Simulation summary

crystal  space group  functional  median photon energy hν for optical transitions [eV]
monoclinic In₂AlPSb₂  Pm, No. 6  HSE06  3.883